Crystal; System; Method; Remark; Density of atomic contacts across the interface between film-side Hf and electrode-side Nb [per nm²]; Shortest distance from a film hafnium atom to an electrode niobium atom [Å]; avg. contact length, film Hf to electrode Nb [Å]
orthorhombic (Pca2_1) Hf₀.₅Zr₀.₅O₂(001) ferroelectric capacitor with W(110) electrodes at zero bias; 8 cation planes thick, ordered alloy, bcc W strained to fit the film, abrupt single-domain model, polarization counted from cubic fluorite, with Nb in place of the metal of the electrode's first plane at its top interface, polarized away from the top interface, at the interface that the polarization points away from; r2SCAN+rVV10; not checked against measurements; 12.6; 3.12; 3.44